Simulation summary

According to HSE06 ΔSCF on r²SCAN geometries, an In atom (with a share of the trapped electrons; neighbours O at 2.05, 2.12 and 2.13 Å; nearest metal In at 2.84 Å; 2.87 Å from the defect) at interstitial H (charge -1; as a hydroxyl; nearest metals In at 2.6 Å, In at 2.7 Å, In at 2.8 Å, In at 2.9 Å and In at 3.1 Å) in amorphous In-Ga-O with In:Ga = 3:1 (remark: not checked against measurements; a learned potential made the glass; it may ionize in a larger cell; metals trap two of the electrons, and in HSE06 such forms are almost never as stable as charge +1; without the cell's charged background, about 0.2 eV higher per unit of positive charge) has an In 3d XPS binding energy shift vs. the mean over In atoms in the defect-free film of -0.63 eV.